At the vdW-DF level, substitutional Ga on the Zn site (site 2 of 3) in Sn3AlZn4Sr2 [C222, #21] (1 in 12) (remark: doubtful: it includes the strain energy of another functional's geometry) shows a substitution energy of 0.01 eV. At the LDA level, substitutional Ge on the Al site (next to 3 Ag, 5 Al and 5 Cu) in Al5Cu2Ag [Cm, #8] (1 in 15) (remark: doubtful: it includes the strain energy of another functional's geometry) shows a substitution energy of 0.69 eV. According to optB88-vdW, Ge substituting for Cu in CuAu-ordered CuInS2 [P-4m2] (1 in 8) (remark: doubtful: it includes the strain energy of another functional's geometry) has a substitution energy of 1.81 eV. According to HSE06, substitutional Sn on the Al site in Al2La3O7 [I4/mmm, #139] (1 in 8) has a substitution energy of 6.99 eV. At the PET-OMat-S (machine-learned potential) level, Ge substituting for As in Cu9SbAs2S12 [I-42m] (1 in 4) shows a substitution energy of -1.13 eV. At the PET-OMAD-S (machine-learned potential) level, Lu substituting for Sc in ScRhCu4 [F-43m] (1 in 4) shows a substitution energy of 0.40 eV. According to PET-MAD-S 1.6 (machine-learned potential), Zn substituting for Pd (site 1 of 3) in Pd3Ni5Ge4 [Pm] (1 in 6) has a substitution energy of 0.92 eV. At the PET-MAD-S 1.6 (machine-learned potential) level, substitutional N on the P site (site 1 of 2) in Ga6P5As [P31m, #157] (1 in 15) shows a substitution energy of 1.12 eV. According to PET-OMAD-S (machine-learned potential), substitutional Na on the Ir site in L10 IrNb (1 in 16) has a substitution energy of 3.47 eV. According to GGA-PBEsol, substitutional Sn on the Bi site in BiLiCs2 [Cmcm, #63] (1 in 8) has a substitution energy of 1.44 eV. At the GGA-PBEsol level, substitutional Re on the Mn site in Ni4Co2FeMn [C2/m, #12] (1 in 4) shows a substitution energy of 0.13 eV. According to HSE06, Ru substituting for Si in SiC2N4 [Pn-3m] (1 in 8) has a substitution energy of 6.35 eV. At the MS-PBEl level, substitutional Y on the Ca site in RuCaO3 [P6322, #182] (1 in 6) (remark: doubtful: it includes the strain energy of another functional's geometry) shows a substitution energy of -1.97 eV. According to SevenNet-l3i5 (machine-learned potential), P substituting for O (site 2 of 4) in SrBi2O4 [C2/m] (1 in 16) (remark: doubtful: it includes the strain energy of another functional's geometry) has a substitution energy of 3.72 eV. At the MACE-MPA-0 (machine-learned potential) level, C substituting for N (site 4 of 4) in TaNb2N3 [Imm2] (1 in 12) shows a substitution energy of 2.10 eV. According to GGA-PBEsol, Br substituting for S (site 1 of 3) in BaCaGeS4 [P21/m] (1 in 16) has a substitution energy of 0.52 eV.